First-principles data

LDA predicts that β-PdZn (101) (P4/mmm) (4.4 Å film) has a density of states within about 0.2 eV of the Fermi level of 0.324 states/eV per atom.

SevenNet-0 (machine-learned potential) predicts that the (110) surface of AlSb (F-43m) (10.9 Å film) has a surface energy of 0.46 J/m².

HSE06 gives a (100)-oriented film of ordered Hf₀.₅Ti₀.₅O₂ (about 8 Å thick, with S for the outermost O) an electron affinity of 3.91 eV.

PBE predicts that orthorhombic HgZn₂SeTe₂ (100) (Imm2) (6.4 Å film) has an ionization potential of 5.13 eV.